Simulation summary

- tetragonal AuIn2Sn [I-4m2]: LDA energy of formation 0.01 eV per atom
- monoclinic IrAl [Pm]: PBEsol density of states within about 0.2 eV of the Fermi level 0.395 states/eV per atom
- PdPt2Bi2 [R-3m], +2% biaxial strain in the (0001) plane: SevenNet-0 (machine-learned potential) (remark: without LO-TO splitting) top optical phonon 137 cm⁻¹
- orthorhombic Zr5Ga [Cmmm]: r2SCAN density 6.760 g/cm³, mean distance to the nearest neighbour 3.087 Å, lattice constant a 4.382 Å, lattice constant b 13.48 Å, lattice constant c 4.372 Å, mean distance from the Ga site to its 12 nearest neighbours 3.092 Å
- rhombohedral TaPt [R-3m]: PBEsol longitudinal speed of sound in a polycrystal 4.481 km/s, transverse speed of sound in a polycrystal 2.287 km/s, elastic Debye temperature 302.0 K
- PdNi2Tl [P4/mmm]: HSE03 (remark: doubtful) lowest optical phonon at the zone centre (negative if imaginary) 83.42 cm⁻¹
- tetragonal ScTiCo4Al2 [P4/mmm]: BLYP density of states within about 0.2 eV of the Fermi level 0.565 states/eV per atom, spin polarisation near the Fermi level 64.31 %, largest spin moment on one atom 0.307 μB
- rhombohedral RuIr4 [R-3m]: HSE03 calculated band gap 0.00 eV